compound	symmetry	system	theory	remark	result
SnGeSTe	Pm	2D form, 1-layer	rVV10	-	CBM effective mass 0.17 m_e
NbNiCuAl	F-43m	(110) slab, 4.2 Å thick	r2SCAN+rVV10	-	calculated band gap 0.0 eV
SrAu4ZnIn	I-4m2	(100) surface, 7.1 Å film	DFT-r2SCAN	-	average distance from each atom to its closest neighbor 2.782 Å; slab thickness between the outermost nuclei 5.836 Å; min. internuclear distance 2.695 Å
Ru2NiCu	P4/mmm	-	DFT-PBEsol	without LO-TO splitting	highest optical phonon frequency at Γ 252 cm⁻¹
RhNi3Ag2	P1	-	HSE12s	-	calculated band gap 0.0 eV
Zr2Nb3MoN6	Amm2	-	DFT-PBEsol	-	atomic volume 11 Å³/atom
CsRb3Pb4Br12	Im-3m	-	PET-OMAD-S (machine-learned potential)	-	highest Γ-point phonon frequency of the simulation cell 164.9 cm⁻¹
Ag4GaSn	C2/m	neutral Va_Ag defect (next to 7 Ag, 1 Ga and 4 Sn), vs. pure elements, 24 atoms/cell	DFT-HSE06	doubtful: it includes the strain energy of another functional's geometry	ΔEf 0.3 eV
Sr3Pt4Zn4	I-42m	neutral Pt vacancy, 33-atom cell, from the pure elements	DFT-HSE06	doubtful: it includes the strain energy of another functional's geometry	ΔEf 1.4 eV
Sc2FeIn	P4/mmm	(110) slab, 9.0 Å thick	DFT-r2SCAN	doubtful	electronic DOS in a window of about ±0.2 eV centered on the Fermi energy 0.865 states/eV per atom
Pd3AgCu2	P4/mmm	neutral Va_Cu defect, supercell of 24 atoms	DFT-PBEsol	doubtful	electronic DOS in a window of about ±0.4 eV centered on the Fermi energy 1.198 states/eV per atom
orthorhombic Cu2ZnSiSe4	-	Sb_Zn defect, 1 in every 4 substituted	DFT-PBEsol	-	substitutional energy 2.5 eV
Li7Mn5O12	P2/m	-	DFT (LDA)	-	electronic DOS in a window of about ±0.4 eV centered on the Fermi energy 0.296 states/eV per atom; spin polarisation near the Fermi level -96.02 %; highest spin magnetic moment among all atomic sites 2.257 Bohr magnetons
TiRuFeAl	F-43m	(110) slab, 4.2 Å thick	PBEsol+DMFT	-	maximum PM-phase persistent d-shell moment 1.293 Bohr magnetons; maximum equal-time d-shell moment 2.062 Bohr magnetons; m*/m_band 2.450
Sn2GeSi5	P3m1	neutral Si_Ge defect (site 2 of 2), vs. pure elements, 64 atoms/cell	PET-MAD-S 1.6 (machine-learned potential)	-	ΔEf 0.1 eV
FePt3	P4/mmm	-	PBEsol+DMFT	-	maximum PM-phase persistent d-shell moment 2.913 Bohr magnetons; maximum equal-time d-shell moment 3.052 Bohr magnetons
MgHgZn2Se4	Cm	Ga substituting for Hg, 1 in 4	DFT-r2SCAN	-	cell length a 15.40 Å; b-axis length 4.134 Å; lattice constant c 7.116 Å; average distance from the dopant site to its 4 nearest neighbors 2.512 Å; change in cell volume per atom -0.338 %
Ga8P5As3	P3m1	Zn_Ga defect (site 2 of 8), 1 in every 24 substituted	OFR2	-	calculated largest eigenvalue gap in the neighborhood of the Fermi level 0.995 eV; calculated electronic gap between occupied and empty levels 0.000 eV
MgSnO2	Pmm2	Sb_Sn defect (site 1 of 2), 1 in every 6 substituted	r2SCAN+rVV10	-	cell length a 3.714 Å; b-axis length 11.42 Å; lattice constant c 4.564 Å; average distance from the dopant site to its 4 nearest neighbors 2.099 Å; change in cell volume per atom -3.231 %
Pa3As4	I-43d	neutral As_i defect, supercell of 28 atoms	DFT-PBEsol	-	electronic DOS in a window of about ±0.4 eV centered on the Fermi energy 1.412 states/eV per atom
MgCdZnSe3	Imm2	-	r2SCAN+D3(BJ)	-	atomic volume 25 Å³/atom
FePt2	I4/mmm	-	HSEsol	-	calculated band gap 0.0 eV
Ti5PdSb2	C2/c	Nb_Ti defect (6-fold site), 1 in every 20 substituted	DFT-PBEsol	-	electronic DOS in a window of about ±0.4 eV centered on the Fermi energy 1.159 states/eV per atom
BaTiO3	P21/m	(001) slab, 12.6 Å thick	DFT-HSE06	-	average distance from each atom to its closest neighbor 1.977 Å; slab thickness between the outermost nuclei 10.49 Å; min. internuclear distance 1.711 Å
W2Mo4C5Si	P3m1	neutral W_Mo defect (site 4 of 4), supercell of 48 atoms	HSE12	-	electronic DOS in a window of about ±0.4 eV centered on the Fermi energy 0.215 states/eV per atom
Ta5Mn4Fe	P4/mmm	(110) surface, 8.6 Å film	HISS	-	net spin moment 0.6 Bohr magnetons per atom
Ti6PdAu	Pm-3	Li_Pd defect, 1 in every 4 substituted	DFT-r2SCAN	-	electronic DOS in a window of about ±0.4 eV centered on the Fermi energy 1.153 states/eV per atom
CaMnRuGe2	I-4m2	(100) surface, 4.0 Å film	DFT-HSE06	-	calculated band gap 0.0 eV
LuHOSe	P21/m	-	DFT-r2SCAN	-	CBM effective mass 1.23 m_e
Al10Ge2O19	Cmc21	P_O defect (site 15 of 15), 1 in every 38 substituted	r2SCAN+D3(BJ)	-	calculated largest eigenvalue gap in the neighborhood of the Fermi level 1.018 eV; calculated electronic gap between occupied and empty levels 1.018 eV
CdCN2	R-3m	Sn substituting for Cd, 1 in 8	DFT-PBEsol	-	substitutional energy 0.6 eV
Cd2GeAs4	Pnma	Sb substituting for Ge, 1 in 4	DFT-r2SCAN	-	cell length a 7.328 Å; b-axis length 7.575 Å; lattice constant c 12.76 Å; average distance from the dopant site to its 4 nearest neighbors 2.679 Å; change in cell volume per atom 2.003 %